Computed values

[LAK with a full core hole on r2SCAN geometries] amorphous In-Zn oxide (In:Zn = 1:2), O atom (neighbours Zn at 2.02 Å (which has 5 O), Zn at 2.13 Å (5 O), In at 2.17 Å (5 O), In at 2.19 Å (5 O); 2.45 Å from the defect) at an O vacancy (charge 0; the missing O was bonded to 2 In and 3 Zn; nearest metals Zn at 2.0 Å, In at 2.0 Å, Zn at 2.1 Å, In at 2.2 Å and Zn at 2.5 Å), 1 eV broadening, energy scale calibrated to ZnO's measured peak (remark: such values missed their lab check; a learned potential made the glass; it may ionize in a larger cell): X-ray absorption onset E_onset at the O K edge (0.25 Mb criterion) = 531.29 eV, centre of gravity of the oxygen K-edge X-ray absorption spectrum over 528–548 eV = 538.52 eV, energy position of peak 1 of 2 in the O K-edge X-ray absorption near-edge structure = 533.4 eV, O K-edge absorption peak energy (2nd of 2 peaks) = 540.2 eV